DFT results

- Rh6InAl4Sn [Pmmm], (001) surface: PET-MAD, on structures that it relaxed and DFT didn't (remark: on (001), next to Rh) H2 dissociation final-state energy EFS (adjacent fragments, ML potential energies and geometries) 0.06 eV